DFT results

RPBE run on diffusion of Zn through the fcc Al lattice (remark: the same calculation in r2SCAN missed its lab check) finished: energy of the substitutional Zn above the most stable state of Zn there = 0.00 eV, energy of the pair of substitutional Zn and a vacancy on Al sites above the most stable state of Zn there = 0.60 eV